First-principles data

Crystal, Symmetry, Case, Theory, Result
Fe3Al2Si3(001) surface, P-4n2, -, r2SCAN meta-GGA, surface energy per unit area 2.07 J/m^2
Ni3Ru2Al6, I4/mmm, "(001) surface, no spin", r2SCAN meta-GGA, work function φ 2.95 eV
Rb2Na4Ba6Sr3Te12, P4/mmm, -, vdW-DF-cx, theoretical density 4.58 g/cm³; energy relative to competing phases 37 meV per atom
Cu8Si, I4/mmm, -, r2SCAN meta-GGA, magnetic moment per atom 0.00 μ_B/atom
K2Sn2O3, Pnma, -, r2SCAN meta-GGA, computed bandgap 2.90 eV
iseite (Mn2Mo3O8), -, -, HSE06 hybrid DFT, computed bandgap 2.63 eV
NaBa2IrO6, Fm-3m, -, r2SCAN meta-GGA, modulus of rigidity (G) 45 GPa; Young's modulus (Y) 115 GPa
Sc4AlN3(001) surface, Cmcm, -, r2SCAN meta-GGA, surface energy per unit area 1.32 J/m^2
CuScTi2N4, P-3m1, -, HSE06 hybrid DFT, computed minimum direct band gap 2.07 eV
Li4Hg29Mn2Se32, Cmm2, -, r2SCAN+rVV10, bulk elastic modulus 49 GPa
Cs2LiGaAs2, P-4m2, -, HSE06+D3, volume 26.0 Å^3/atom
K2MgZnAs2, Ibam, -, r2SCAN+rVV10, magnetic moment per atom 0.00 μ_B/atom
Mg2Hg8SeS9, P1, -, r2SCAN meta-GGA, high-frequency dielectric constant ε_∞ (r2SCAN) 8.80
BaIr2In9, P6/mmm, "neutral V_In, In-rich", r2SCAN meta-GGA, E_form 0.99 eV
Ge2Si17, R3, -, HSE06 hybrid DFT, volume 20.4 Å^3/atom
ScHfO3(OH), P21/c, -, r2SCAN meta-GGA, theoretical density 6.85 g/cm³; atomisation energy per atom 6.65 eV/atom